Calculated properties

When an AbA-BcB-CbC-stacked MoSe2/WSe2/MoSe2 heterotrilayer (bottom layer first) (site order bottom to top, uppercase = anion, coherently strained layers) is calculated with HSE06 on r2SCAN+rVV10 geometries (remark: not checked against measurements), the layer 2 contribution to the CBM (layers counted from the bottom) is 0.00 % and the layer 3 contribution to the CBM (layers counted from the bottom) is 0.00 %.
When a 3-layer stack of α-In2Se3 (fourfold side down) in AbBcA CbBaC AbBcA stacking (stacking listed bottom to top, anions in uppercase) is calculated with rev-vdW-DF2 with spin-orbit coupling (remark: not checked against measurements; rough, as the gap is nearly or fully closed), the layer 2 contribution to the CBM (layers counted from the bottom) is 4 % and the layer 3 contribution to the CBM (layers counted from the bottom) is 63 %.
We ran r2SCAN+rVV10 on monolayer MoS2 capped with two WS2 layers in an overall AbA CaC AbA registry (site order bottom to top, uppercase = anion, coherently strained layers) (remark: not checked against measurements) and found that its layer 2 contribution to the CBM (layers counted from the bottom) is 0.00 % and its layer 3 contribution to the CBM (layers counted from the bottom) is 0.00 %.